Nb4CN (P-3m1) by DFT-r2SCAN => density of states within about 0.2 eV of the Fermi level 0.402 states/eV per atom, Drude plasma energy (mean over directions) 4.918 eV, Drude plasma energy (in the basal plane) 4.705 eV, Drude plasma energy (along c) 5.319 eV, resistivity times mean free path, ρλ (mean over directions) 11.59 10⁻¹⁶ Ω m², resistivity times mean free path, ρλ (in the basal plane) 12.44 10⁻¹⁶ Ω m²
Sn1 Te4 Ti1 (#156), -0.75% biaxial strain parallel to (0001) by r2SCAN+SOC => density of states within about 0.2 eV of the Fermi level 0.431 states/eV per atom
Cl2 K3 N4 Na1 (#8) by BEEF-vdW => density of states within about 0.2 eV of the Fermi level 0.570 states/eV per atom
Co4 Fe1 Ru3 (#229) by DFT-r2SCAN => density of states within about 0.2 eV of the Fermi level 0.643 states/eV per atom, spin polarisation near the Fermi level -59.04 %, largest spin moment on one atom 3.265 μB